Simulation summary

With DFT-PBEsol, we obtain for the P(S) defect in Cu₃AlS₄ (space group I4̄2m) (substitution level 1/16) a density of states within about 0.4 eV of the Fermi energy of 0.576 states/eV per atom.
Calculations on the Nb(Sn) defect in hexagonal Ti₃Sn (substitution level 1/6) with DFT-r2SCAN yield a density of states within about 0.4 eV of the Fermi energy of 1.109 states/eV per atom.
Calculations on the Va(Ir)⁰ defect (site 2 of 2) in Ir₃CuAl₄ (space group P4/mmm) (32-atom supercell) with DFT-r2SCAN yield a density of states within about 0.4 eV of the Fermi energy of 0.217 states/eV per atom.
With DFT-r2SCAN, we obtain for MgTiFe₄ (space group F4̄3m) (remark: doubtful) a density of states within about 0.4 eV of the Fermi energy of 0.794 states/eV per atom, a spin polarisation of the electronic states near the Fermi level of -48.79 % and a largest on-site spin moment of 2.521 μ_B.
With HISS, we obtain for the Ag(Pt) defect in Pt₂ZnGa₂ (space group P3̄m1) (Ag doping level: 5.56%) a density of states within about 0.4 eV of the Fermi energy of 0.254 states/eV per atom.
Calculations on the Pb(Al) defect in Zr₂ZnAl (space group I4/mmm) (substitution level 1/8) with DFT-PBEsol yield a density of states within about 0.4 eV of the Fermi energy of 0.730 states/eV per atom.
Calculations on the Mn(Pt) defect in PtAuCuIn (space group I4̄m2) (substitution level 1/8) with DFT (LDA) yield a density of states within about 0.4 eV of the Fermi energy of 0.348 states/eV per atom, a spin polarisation of the electronic states near the Fermi level of -8.75 %, a M_tot per cell of 3.192 μ_B and a largest on-site spin moment of 3.430 μ_B.
With rev-vdW-DF2, we obtain for Ta₄NbW₁₁ (space group P4̄m2) a density of states within about 0.4 eV of the Fermi energy of 0.481 states/eV per atom.
With DFT-HSE06, we obtain for La₂Pd₃InSn₄ (space group P4̄m2) a density of states within about 0.4 eV of the Fermi energy of 0.324 states/eV per atom.
With DFT (LDA), we obtain for a neutral Ti vacancy in VTiTaC3 (space group P3m1) (24-atom cell) a density of states within about 0.4 eV of the Fermi energy of 0.352 states/eV per atom.
With DFT-PBEsol, we obtain for the Sn(Bi) defect in AuBiOS (space group Cmme) (substitution level 1/8) a density of states within about 0.4 eV of the Fermi energy of 0.151 states/eV per atom.
Calculations on the Va(Mo)⁰ defect (site 1 of 2) in Ta₂Mo₂S₇Te (space group P3m1) (36-atom supercell) with vdW-DF2 yield a density of states within about 0.4 eV of the Fermi energy of 0.481 states/eV per atom.
Calculations on Hf2Zr2Al3 (space group P6/mmm) with r²SCAN+SOC yield a density of states within about 0.4 eV of the Fermi energy of 0.519 states/eV per atom.
With MS-B86bl, we obtain for the Hf(Sc)⁰ defect in ScHf₄In₅ (space group P4/mmm) (40-atom supercell) a density of states within about 0.4 eV of the Fermi energy of 0.676 states/eV per atom.
Calculations on Mn4AlC2As (space group P-6m2) with DFT-r2SCAN yield a density of states within about 0.4 eV of the Fermi energy of 0.405 states/eV per atom, a spin polarisation of the electronic states near the Fermi level of -22.41 % and a largest on-site spin moment of 2.340 μ_B.
With DFT-r2SCAN, we obtain for Pt₁₁In₅ (space group P2/m) a density of states within about 0.4 eV of the Fermi energy of 0.416 states/eV per atom.
Calculations on Au substituting for Ni in WNi4 (space group C2/m) (1 in 24) with DFT-HSE06 yield a density of states within about 0.4 eV of the Fermi energy of 0.503 states/eV per atom.
With HISS, we obtain for GaAl₆P₃As₄ (space group C2/m) a density of states within about 0.4 eV of the Fermi energy of 0.281 states/eV per atom.
Calculations on ordered Sn₀.₅Ge₀.₂Si₀.₃ (space group Imm2) with DFT-HSE06 yield a density of states within about 0.4 eV of the Fermi energy of 0.053 states/eV per atom.
Calculations on the Bi(Sn) defect in MoRh₆Sn (space group P4/mmm) (substitution level 1/4) with DFT-PBEsol yield a density of states within about 0.4 eV of the Fermi energy of 0.703 states/eV per atom.
Calculations on FeNiAs (space group P31m) with DFT-HSE06 (remark: not the ground state) yield a density of states within about 0.4 eV of the Fermi energy of 0.245 states/eV per atom, a spin polarisation of the electronic states near the Fermi level of 21.38 % and a largest on-site spin moment of 3.269 μ_B.
Calculations on the Va(N)⁰ defect (site 5 of 5) in Nb₃Mo₃CN₅ (space group P3m1) (48-atom supercell) with MS-B86bl yield a density of states within about 0.4 eV of the Fermi energy of 0.503 states/eV per atom.
Calculations on the Va(Co)⁰ defect in MnFe₆Co (space group I4/mmm) (32-atom supercell) with DFT-PBEsol yield a density of states within about 0.4 eV of the Fermi energy of 1.130 states/eV per atom, a spin polarisation of the electronic states near the Fermi level of 30.91 %, a M_tot per cell of 61.77 μ_B and a largest on-site spin moment of 2.263 μ_B.
With DFT-PBEsol, we obtain for MnNi6Ga (space group P-6m2) a density of states within about 0.4 eV of the Fermi energy of 1.132 states/eV per atom, a spin polarisation of the electronic states near the Fermi level of -3.89 %, a VRH shear modulus G of 81.77 GPa, a VRH Young's modulus of 216.1 GPa, an elastic constant C11 of 324.9 GPa and an elastic constant C12 of 154.9 GPa.